Calculated properties

formula & symmetry & theory & result \\
\hline
MgZn4O5 & Cm & DFT-PBE & lattice constant a 10.84 Å; b 3.276 Å; c 8.000 Å \\
MoSTe & Cm & PBE+D3(BJ) & lattice constant a 13.45 Å; b 3.325 Å; c 9.890 Å; ρ 6.743 g/cm3; mean nearest-neighbor separation 2.502 Å; β (conventional cell) 121.4 ° \\